Crystal, Symmetry, System, Theory, Remark, Relative energy vs. the P3m1 ordering with 20% heteroatomic pairs [meV/atom]
Ge2BiAsTe5, P3m1, P3m1 order with 40% unlike pairs, rev-vdW-DF2, -, 4.441
Cd2HgZn3Te6, P3m1, P3m1 order with 30% unlike pairs, MACE-MPA-0 (machine-learned potential), -, 0.811
MgCdZn2O4, P3m1, P3m1 order with 40% unlike pairs, DFT-PBEsol, -, -3.317
In2GaAlP4, P3m1, P3m1 order with 40% unlike pairs, DFT (LDA), doubtful: it includes the strain energy of another functional's geometry, -1.206
ordered HfS0.5Se0.5Te, P3m1, P3m1 order with 40% unlike pairs, PET-OMat-S (machine-learned potential), doubtful: it includes the strain energy of another functional's geometry, 0.589
ordered WS1.5Te0.5, P-6m2, P3m1 order with 15% unlike pairs, vdW-DF-cx, doubtful: it includes the strain energy of another functional's geometry, 5.951
ordered ZnS0.5Se0.25Te0.25, P3m1, P3m1 order with 10% unlike pairs, DFT (LDA), doubtful: it includes the strain energy of another functional's geometry, 0.100
In2GaAlN4, P3m1, P3m1 order with 30% unlike pairs, PET-OMAD-S (machine-learned potential), -, 4.347
Ge2SbGaTe5, P3m1, P3m1 order with 30% unlike pairs, SCAN, doubtful: it includes the strain energy of another functional's geometry, 3.788
ordered Mg0.5Cd0.25Zn0.25Te, P3m1, P3m1 order with 30% unlike pairs, DFT (LDA), -, 1.657
ordered NbSe1.5Te0.5, P-3m1, P-3m1 order with 5% unlike pairs, DFT-PBE, doubtful: it includes the strain energy of another functional's geometry, 3.390
MgHgZn2S4, P3m1, P3m1 order with 30% unlike pairs, DFT (r2SCAN), -, 1.224
SnSSe, P3m1, P3m1 order with 10% unlike pairs, PBE0, doubtful: it includes the strain energy of another functional's geometry, -0.138
ordered NbS1.5Se0.5, P-3m1, P-3m1 order with 5% unlike pairs, PBE+D3(BJ), -, 1.259
Ge2SbAlTe5, P3m1, P3m1 order with 30% unlike pairs, PET-MAD-S 1.6 (machine-learned potential), doubtful: it includes the strain energy of another functional's geometry, 0.702
Mg2CdZnO4, P3m1, P3m1 order with 30% unlike pairs, SCAN, doubtful: it includes the strain energy of another functional's geometry, 3.309
ordered Cd0.8Hg0.2S, P3m1, P3m1 order with 10% unlike pairs, PW91, doubtful: it includes the strain energy of another functional's geometry, -0.237
ordered W0.5Mo0.5SiC2, P3m1, P3m1 order with 10% unlike pairs, AM05, doubtful: it includes the strain energy of another functional's geometry, 16.02
ordered Sn0.125Ge0.625Si0.25, P3m1, P3m1 order with 30% unlike pairs, DFT (r2SCAN), -, 0.390
Ge2BiGaTe5, P3m1, P3m1 order with 30% unlike pairs, MACE-MPA-0 (machine-learned potential), doubtful: it includes the strain energy of another functional's geometry, 0.863
ordered Mg0.25Cd0.25Zn0.5S, P3m1, P3m1 order with 30% unlike pairs, PET-OMat-S (machine-learned potential), -, 2.509
ordered InP0.25As0.5Sb0.25, P3m1, P3m1 order with 40% unlike pairs, PET-MAD-S 1.6+D3(BJ) (machine-learned potential), -, -1.410
ordered Sc0.25Ga0.25Al0.5N, P3m1, P3m1 order with 40% unlike pairs, AM05, -, 2.426
ordered WSe0.5Te1.5, P-6m2, P3m1 order with 15% unlike pairs, optB88-vdW, doubtful: it includes the strain energy of another functional's geometry, 2.630
InGa2BP4, P3m1, P3m1 order with 10% unlike pairs, rSCAN, doubtful: it includes the strain energy of another functional's geometry, -1.192
YGe2SbTe5, P3m1, P3m1 order with 40% unlike pairs, rVV10, -, 18.94
PbGe2SnTe5, P3m1, P3m1 order with 10% unlike pairs, MS2, doubtful: it includes the strain energy of another functional's geometry, 6.741
Cd2Hg3ZnTe6, P3m1, P3m1 order with 40% unlike pairs, rSCAN, doubtful: it includes the strain energy of another functional's geometry, 0.935